First-principles data

Within TM, Rb4Al5In (space group Imm2, no. 44) (remark: doubtful: it includes the strain energy of another functional's geometry) is found to have an enthalpy of formation of 0.1 eV/atom.